Simulation summary

Sb_{Ti} in Ruddlesden–Popper Ti2Sr3O7 (space group I4/mmm, no. 139) (1-in-8 replacement) was studied in r2SCAN (remark: doubtful: the moment doesn't fit the electron count, so bands are partly filled on this k-mesh), where its net spin moment of the cell equals 0.556 μB and its largest spin moment on one atom equals 0.099 μB. Within PBEsol, the (101) surface of CrAl (space group P4/nmm) (10.6 Å film) is found to have a surface energy of 2.65 J/m².